compound, space group, functional, remark, result
Sc₁₂Co₅Al, Immm, r²SCAN, -, per-atom electron population of the occupied Sc(3d) states 1.9; centre of gravity of the occupied Sc 3d states with respect to the Fermi energy -1.39 eV; per-atom electron population of the occupied Co(3d) states 8.0; centre of gravity of the occupied Co 3d states with respect to the Fermi energy -1.74 eV; per-atom electron population of the occupied Al(3p) states 3.0; centre of gravity of the occupied Al 3p states with respect to the Fermi energy -1.62 eV
Pd₃Bi₂Sb, Cmcm, r²SCAN, "metallic, and in good metals electrons carry most of the heat", Pugh ratio (K/G) 3.97; speed of longitudinal sound waves 3.59 km s⁻¹; S-wave velocity VS 1.56 km s⁻¹; Debye sound velocity vD 1.76 km s⁻¹; Debye temperature θD 187 K; minimum lattice thermal conductivity 0.48 W/mK
MoNi₂Si₂, P4/mbm, r²SCAN, -, interband part of Im ε(ω) at a photon energy of 3 eV 22; interband part of Im ε(ω) at a photon energy of 5 eV 12
YBiCu2O2Se2, P4mm, r²SCAN, -, C11 172 GPa; C12 58.6 GPa; C13 59.7 GPa; C33 110 GPa; C44 28.8 GPa; C66 44.2 GPa